First-principles data

compound, space group, theory, result
La3MnFeS7, P63, r²SCAN, average Bader volume per La atom 20.9 Å3; average Bader volume per Mn atom 10.8 Å3; average Bader volume per Fe atom 11.3 Å3; average Bader volume per S atom 27.1 Å3
BiCl3, Pnma, r2SCAN+rVV10, average Bader volume per Bi atom 20.5 Å3; average Bader volume per Cl atom 27.8 Å3